DFT results

| crystal | space group | system | functional | result |
|---|---|---|---|---|
| Dy-Cu-Sn compound Dy3Cu4Sn4 | Immm | (0 1 1) surface | r²SCAN | r2SCAN molecular adsorption energy of CH4 -0.31 eV |
| chromium selenide Cr5Se8 | C2/m | - | r²SCAN+rVV10 | elongation of the Wulff shape 1.32; flatness of the Wulff polyhedron 1.38; area fraction of the dominant facet family in the Wulff shape 40 %; ⟨γ⟩_Wulff 0.56 J m⁻²; E_form (5 nm NP) -0.665 eV atom⁻¹; equilibrium crystal shape (ECS) sphericity Ψ 0.85 |